DFT results

Calculations on a neutral Sn antisite on the Ag site (SnAg) (site 2 of 2) in Ag₂SnSb (silver tin antimonide) [P2₁/m, monoclinic] (32-atom host supercell) with r²SCAN-L yield a DOS near E_F (about ±0.4 eV) of 0.385 states/eV per atom. Calculations on a Zn dopant on a Ni site (ZnNi) (site 3 of 4) in intermetallic Ni₄Cu₃Al₇ [Amm2, orthorhombic] (x_Zn = 12.5%) with HSE06 yield a DOS near E_F (about ±0.4 eV) of 0.202 states/eV per atom. Calculations on intermetallic La₂Pt₄NiGa₃ [C222, orthorhombic] with r2SCAN yield a DOS near E_F (about ±0.4 eV) of 0.609 states/eV per atom. With HSEsol, we obtain for SiTe [P-3m1, trigonal] (remark: doubtful) a DOS near E_F (about ±0.4 eV) of 0.131 states/eV per atom. Calculations on an Ag dopant on a Zn site (AgZn) (site 3 of 3) in intermetallic La₂CuZn₄Ga₃ [C222, orthorhombic] (1 of 12 replaced) with HSE06 yield a DOS near E_F (about ±0.4 eV) of 0.359 states/eV per atom. With r2SCAN, we obtain for Zr substituting for Hf (14-fold site) in Hf5Fe2Au [I4/mcm] (1 in 20) a DOS near E_F (about ±0.4 eV) of 0.794 states/eV per atom. With LDA, we obtain for a neutral Ca antisite on the Al site (CaAl) in intermetallic CaZn₂Al₂ [I4/mmm, tetragonal] (25-atom host supercell) a DOS near E_F (about ±0.4 eV) of 0.377 states/eV per atom. Calculations on a Ni dopant on a Sn site (NiSn) in D019 SnTi₃ (1 of 6 replaced) with HSE06 yield a DOS near E_F (about ±0.4 eV) of 0.663 states/eV per atom. Calculations on a neutral Te vacancy defect (VTe) in Sn₂S₃Te [P3m1, trigonal] (24-atom host supercell) with r²SCAN+D3(BJ) yield a DOS near E_F (about ±0.4 eV) of 0.266 states/eV per atom. Calculations on a Hf dopant on a La site (HfLa) in intermetallic La₂Ru₃Ni [R-3m, rhombohedral] (1 of 8 replaced) with r²SCAN+SOC yield a DOS near E_F (about ±0.4 eV) of 0.867 states/eV per atom. With rVV10, we obtain for hexagonal Sb₂Te a DOS near E_F (about ±0.4 eV) of 0.181 states/eV per atom. Calculations on an In dopant on an Al site (InAl) (site 6 of 6) in intermetallic PtNiCu₂Al₆ [P3m1, trigonal] (1 of 24 replaced) with r2SCAN yield a DOS near E_F (about ±0.4 eV) of 0.185 states/eV per atom. With SG4, we obtain for a Ge dopant on a Ta site (GeTa) in 1T-TaS₂ (1 of 9 replaced) a DOS near E_F (about ±0.4 eV) of 0.389 states/eV per atom. With r2SCAN, we obtain for Bi substituting for Te in VPt2Se4Te2 [C2/m] (1 in 6) a DOS near E_F (about ±0.4 eV) of 0.364 states/eV per atom, a spin polarisation near the Fermi level of 33.47 %, a net spin magnetisation per cell of 4.585 Bohr magnetons and a maximum site-projected spin moment of 1.773 Bohr magnetons. With v2-sregTM, we obtain for substitutional Nb (NbAu) in face-centered cubic Au (1 of 27 replaced) a DOS near E_F (about ±0.4 eV) of 0.481 states/eV per atom. With OFR2, we obtain for Pb substituting for In in Mg3In [P63/mmc] (1 in 12) a DOS near E_F (about ±0.4 eV) of 0.431 states/eV per atom.